Calculated properties

[GGA-PBEsol] YAlO3 [Imma]: theoretical Eg^dir = 4.340 eV
[rev-vdW-DF2] MgSnGe2O4 [I4mm], at 2 gigapascals: theoretical Eg^dir = 1.543 eV
[HSE] TiSe2, sheet, keeping the SnSe2 lattice: valence band maximum below the vacuum level = 6.10 eV
[PET-OMat-S+D3(BJ) (machine-learned potential)] 4H-ZnS, (0001) plane strained biaxially by +1.6%, remaining dimensions unchanged: strain energy = 5.388 meV/atom, average in-plane stress (σxx + σyy)/2 (tensile > 0) = 2.707 GPa
[r2SCAN+D3(BJ)] beta-Sn3N4 (remark: doubtful): harmonic mean of the directional hole effective masses = 2.595 m0
[WC] V6AlSb [Pm-3], keeping the Nb6AlSb lattice: theoretical E_gap = 0.00 eV
[DFT-LDA] TiWO2 [P-6] (remark: doubtful: it includes the strain energy of another functional's geometry): enthalpy of formation = -1.73 eV per atom
[GFN1-xTB (tight binding)] CoNi3Si8 [Pm-3m]: average volume per atom = 14.5 Å3/atom
[PET-OMAD-S (machine-learned potential)] WAl4 [Cm], uniaxially strained by +1% along [001]: strain energy = 0.960 meV/atom, σ_uniaxial (tensile > 0) = 1.892 GPa
[GGA-PBEsol] SbSe3 [P4/mmm], keeping the AgSe3 lattice: mean NN distance = 2.758 Å, average distance from the Sb site to its 6 nearest neighbors = 2.780 Å
[GGA-PBEsol] TaNbP2 [Pmm2], uniaxially strained by +0.5% along [100]: density of states within about 0.2 eV of the Fermi energy = 0.182 states/eV per atom, strain energy = 0.217 meV/atom, σ_uniaxial (tensile > 0) = 1.098 GPa
[GGA-PBEsol] Pt3Fe3Co2 [P-4m2]: enthalpy of formation = -0.09 eV per atom
[GW (G₀W₀@PBE)] rutile SnO2, (001) plane strained biaxially by +2%, remaining dimensions unchanged: theoretical Eg^dir = 1.279 eV; vs experimental value: SnO2 (P42/mnm): band gap 3.7 eV (n-type)
[HSE06@PBE] Na5LiF6 [C2/m], uniaxially strained by -0.5% along [100]: theoretical E_gap = 8.49 eV
[GGA-PBEsol] WMoC [R3m]: average volume per atom = 12.2 Å3/atom
[GGA-PBEsol] TiO2 [P3121], uniaxially strained by -0.8% along [1-100]: a = 5.681 Å, c-axis length = 6.297 Å, ρ = 2.249 g/cm^3, mean NN distance = 1.807 Å, min. O–1NN distance = 1.807 Å, longest O–X distance (X = first-shell neighbor) = 1.809 Å; vs experimental value: unstrained TiO2 (rutile, P42/mnm): density 4.2 g/cm³
[GGA-PBEsol] MnFeAl2 [P4/mmm], uniaxially strained by -1% along [100]: average volume per atom = 12.1 Å3/atom
[r2SCAN+rVV10] FeO4 [C2/c], keeping the RuO4 lattice (remark: doubtful): harmonic mean of the directional hole effective masses = 3.163 m0
[SevenNet-0 (machine-learned potential)] Pb2ZrTiO6 [P4/mmm]: minimum optical phonon frequency ω_min at the Γ point (imaginary modes negative) = -223.7 1/cm
[PBE+U] Na2ScMnF7 [Ima2]: enthalpy of formation = -3.46 eV per atom
[GGA-PBEsol] Lu2F3Cl3 [P-6m2] (remark: without LO-TO splitting): highest-frequency Γ mode without LO–TO splitting = 392 1/cm
[r²SCAN] cubic PbZrO3 [Pm-3m]: theoretical E_gap = 2.89 eV
[PET-OMat-S (machine-learned potential)] HgCl [Fm-3m] (remark: doubtful: it includes the strain energy of another functional's geometry): total energy with respect to the I4/mmm structure = 322.6 meV/atom
[GGA-PBEsol] ZnCd2WN4 [Pc]: harmonic mean of the directional hole effective masses = 1.261 m0